DFT results

According to PBEsol, Mn₅FePt₂Ni₈ in P1̄, No. 2 (-2% biaxial strain parallel to (001)) has a total magnetic moment per atom of 1.10 Bohr magnetons per atom.